Computed values

We ran PBEsol on Mg3SeTe2 [P3m1] and found that its computed minimum direct band gap is 1.822 eV.

We ran rev-vdW-DF2 on CuGe2Zn3O6 [P4mm, No. 99] (under 6 GPa pressure) and found that its cell length a is 3.810 Å, its lattice constant c is 10.54 Å, its crystal density is 5.436 g/cm³, its average nearest-neighbor distance ⟨dNN⟩ is 2.009 Å, its shortest O–X distance (X in the first shell) is 1.937 Å and its maximum first-shell bond length around oxygen is 2.130 Å.

We ran PBEsol on ordered GeZr0.5Ti0.5O3 [Pmm2, No. 25] (remark: doubtful) and found that its hole eff. mass (directional harmonic avg.) is 0.643 m₀.

When ordered ZnTe0.75S0.25 [P-43m, No. 215] (-2.4% (001) biaxial strain) is calculated with PBE+D3(BJ) (remark: doubtful), the electron effective mass is 0.11 m₀.

We ran SevenNet-0 (machine-learned potential) on CaLaTi2O6 [Fm-3m, No. 225] and found that its V/N is 12.1 A^3/atom.

When NaMgSb [P4/nmm, No. 129] (-2.4% (001) biaxial strain) is calculated with PBE, the computed minimum direct band gap is 1.147 eV.

We ran vdW-DF-C09 on TiVO4 [I-4m2, No. 119] (initial space group Imm2) and found that its density of electronic states g(E) within roughly 0.4 eV on either side of the Fermi level is 0.436 states/eV per atom, its spin polarization near EF is 80.01 % and its largest on-site spin moment is 0.796 μB.

When FeCo2Ni4Zn [Pmm2, No. 25] is calculated with MACE-MPA-0 (machine-learned potential), the formation energy per atom is -0.05 eV per atom.

We ran PET-OMAD-S+D3(BJ) (machine-learned potential) on Cs2HgSe [Fm-3m] (on the lattice of Cs2HgTe) and found that its longitudinal sound velocity vl (polycrystalline) is 1.889 km s⁻¹, its speed of sound (shear waves, polycrystal) is 1.116 km s⁻¹ and its elastic-constant Debye temperature TD is 108.6 K.

When ordered InP0.75As0.25 [Pmm2, No. 25] is calculated with PET-MAD-S 1.6 (machine-learned potential), the V/N is 26.4 A^3/atom.

We ran PBE on Nb2P5 [Pnma, No. 62] (+1% (001) biaxial strain) and found that its V/N is 16.2 A^3/atom.

We ran PBE on κ-Hf9Mo4Ni and found that its cell length a is 8.677 Å and its lattice constant c is 8.439 Å.